With DFT-PBEsol, we obtain for Cs₄NaAgTa₂S₈ (F222) a formation energy from the elements of -1.15 eV/atom.

Calculations on the Ir₂Cu (101) surface (I4/mcm) (thickness t = 7.1 Å) with DFT-PBEsol yield a γ_surf of 1.52 J/m2.

Calculations on rock-salt PbTe (Fm-3m) with MACE-MPA-0 (machine-learned potential) yield a polycrystalline longitudinal sound velocity of 2.891 km/s, a transverse acoustic velocity v_T in polycrystalline form of 1.610 km/s and an elastic Debye temperature θ_D of 162.6 K. Measurements on it find a longitudinal speed of sound of 2900 m/s (NaCl type), a transverse speed of sound of 1610 m/s (rock-salt, ultrasonic) and a Debye temperature of 127 K (NaCl type, 298 K, diffraction, X-ray Debye-Waller factors).

Calculations on wurtzite HgTe with DFT-r2SCAN yield a unit-cell edge length a of 4.644 Å and a lattice constant c of 7.629 Å.

With PBE+D3(BJ), we obtain for an isolated sheet of TaMoSe₄ (C2/m) (1 monolayer) a formation energy from the elements of -0.61 eV/atom.

Calculations on the Ag₃AuS₂ (0001) surface (R32) (thickness t = 8.2 Å) with HSE06@PBE yield a theoretical minimum direct band gap of 1.992 eV.

Calculations on In₂CO (R3m) with r²SCAN+D3(BJ)-ATM yield an electronic DOS in a window of about ±0.2 eV centered on the Fermi energy of 0.191 states/eV per atom.

With DFT-PBE, we obtain for the marcasite FeTe₂ (010) surface (thickness t = 15.6 Å) (remark: doubtful) a γ_surf of 0.85 J/m2.